Simulation summary

Calculations on the (100) surface of LaRhGa3 in I4mm (6.4 Å film) with PBEsol yield a mean density of states in a window of roughly ±0.2 eV centred on EF of 0.743 states/eV per atom.

With SOGGA, we obtain for BaAu2BiSb(1 0 0) surface in P4/nmm, tetragonal (d_slab = 9.9 Å) a mean density of states in a window of roughly ±0.2 eV centred on EF of 0.385 states/eV per atom.

Calculations on Ba2SrZn2Ga2(11-20) surface in R-3m, rhombohedral (d_slab = 9.0 Å) with r²SCAN yield a mean density of states in a window of roughly ±0.2 eV centred on EF of 0.797 states/eV per atom.

With PBEsol, we obtain for the (110) surface of Fe2NiGa in F-43m (4.0 Å film) (remark: doubtful) a mean density of states in a window of roughly ±0.2 eV centred on EF of 1.048 states/eV per atom and a spin polarisation near the Fermi level of -45.77 %.

With HSEsol, we obtain for Ti2Al(1 0 0) surface in Pnma, orthorhombic (d_slab = 10.2 Å) a mean density of states in a window of roughly ±0.2 eV centred on EF of 0.549 states/eV per atom.

With r²SCAN, we obtain for the (001) surface of CrPd2Au6 in C2/m (6.1 Å film) (remark: not the ground state) a mean density of states in a window of roughly ±0.2 eV centred on EF of 0.483 states/eV per atom, a spin polarisation near the Fermi level of 25.55 % and a maximum spin magnetic moment on a single atom of 3.716 μ_B.

Calculations on the (110) surface of Mn4FeNi5 in C2/m (7.7 Å film) with GAM yield a mean density of states in a window of roughly ±0.2 eV centred on EF of 0.570 states/eV per atom, a spin polarisation near the Fermi level of -46.75 % and a maximum spin magnetic moment on a single atom of 4.047 μ_B.

With PBEsol+SOC, we obtain for CoCuInBi(0 1 0) surface in Pmc2_1, orthorhombic (d_slab = 5.5 Å) a mean density of states in a window of roughly ±0.2 eV centred on EF of 0.698 states/eV per atom, a maximum spin magnetic moment on a single atom of 0.664 μ_B and a largest orbital moment magnitude on any atom of 0.086 μ_B.